DFT results

Calculations on the (100) surface of Rb3NiO2 (space group P42/mnm) (12.5 Å film) with hybrid DFT (HSE06) (remark: doubtful: it includes the strain energy of another functional's geometry) yield a γ_surf of 0.44 J m-2.

With DFT-PBEsol, we obtain for the (100) facet of tetragonal Al4PAs2Sb (space group No. 121) (5.7 Å film) a γ_surf of 0.47 J m-2.

With DFT (r2SCAN), we obtain for the (0001) facet of hexagonal CaMg3 (space group No. 194) (10.6 Å film) a γ_surf of 0.63 J m-2.

With hybrid DFT (HSE06), we obtain for the (001) facet of orthorhombic Nb2Pt3 (space group No. 71) (14.2 Å film) (remark: doubtful: it includes the strain energy of another functional's geometry) a γ_surf of 2.78 J m-2.

Calculations on the (110) facet of orthorhombic NbPt2 (space group No. 71) (4.6 Å film) with HISS (remark: doubtful: it includes the strain energy of another functional's geometry) yield a γ_surf of 2.01 J m-2.

Calculations on the (110) surface of rutile MoO2 (space group P42/mnm) (6.5 Å film) with DFT (r2SCAN) yield a γ_surf of 1.17 J m-2.

Calculations on the (110) facet of tetragonal Ru3Ir2NiAl2 (space group No. 123) (9.6 Å film) with DFT-PBEsol yield a γ_surf of 2.82 J m-2.

With vdW-DF2, we obtain for the (100) facet of tetragonal Ta4FeCo (space group No. 97) (12.1 Å film) (remark: doubtful: it includes the strain energy of another functional's geometry) a γ_surf of 2.39 J m-2.

Calculations on the (110) facet of monoclinic SrCaAg (space group No. 12) (4.0 Å film) with DFT-PBEsol yield a γ_surf of 0.68 J m-2.

Calculations on the (110) facet of monoclinic Pb6S5 (space group No. 12) (17.6 Å film) with DFT (LDA) (remark: doubtful: it includes the strain energy of another functional's geometry) yield a γ_surf of 0.43 J m-2.

With PET-OMAD-S (machine-learned potential), we obtain for the (110) facet of tetragonal ordered YIn0.2Al0.8 (space group No. 123) (10.1 Å film) a γ_surf of 1.13 J m-2.

Calculations on the (11-20) surface of YHf2N3 (space group P-3m1) (9.7 Å film) with r2SCAN+SOC yield a γ_surf of 2.65 J m-2.

With DFT-PBEsol, we obtain for the (010) facet of monoclinic Ag2Te2S (space group No. 12) (6.4 Å film) a γ_surf of 0.33 J m-2.

With PET-MAD-S 1.6+D3(BJ) (machine-learned potential), we obtain for the (100) facet of orthorhombic HgZn4S3Se2 (space group No. 44) (5.9 Å film) a γ_surf of 0.61 J m-2.

With DFT-PBEsol, we obtain for the (10-10) facet of hexagonal TiPo (space group No. 194) (12.9 Å film) a γ_surf of 0.38 J m-2.

Calculations on the (010) facet of monoclinic Ga2S3 (space group No. 8) (5.5 Å film) with DFT-PBEsol yield a γ_surf of 0.49 J m-2.

Calculations on the (10-10) facet of hexagonal KSrSb (space group No. 194) (5.0 Å film) with DFT (r2SCAN) yield a γ_surf of 0.88 J m-2.

With EAM (force field), we obtain for the (100) facet of orthorhombic Pd3Au3Cu2 (space group No. 71) (3.9 Å film) a γ_surf of 1.43 J m-2.

With DFT-PBEsol, we obtain for the (101) facet of tetragonal Y3RuNi2 (space group No. 123) (12.7 Å film) a γ_surf of 1.79 J m-2.

Calculations on the (100) facet of tetragonal Mg2HfGa5 (space group No. 139) (8.0 Å film) with DFT-PBEsol yield a γ_surf of 1.03 J m-2.

Calculations on the (100) facet of tetragonal ScRuNiSi2 (space group No. 119) (11.5 Å film) with HSE12s (remark: doubtful: it includes the strain energy of another functional's geometry) yield a γ_surf of 2.29 J m-2.

Calculations on the (110) facet of tetragonal BaSr2Zn (space group No. 99) (8.5 Å film) with DFT (r2SCAN) yield a γ_surf of 0.43 J m-2.

With DFT (r2SCAN), we obtain for the (110) facet of tetragonal Hf5NbRu4 (space group No. 123) (9.1 Å film) a γ_surf of 2.34 J m-2.

Calculations on the (11-20) surface of CsEuS2 (space group R-3m) (8.3 Å film) with DFT-PBEsol yield a γ_surf of 0.53 J m-2.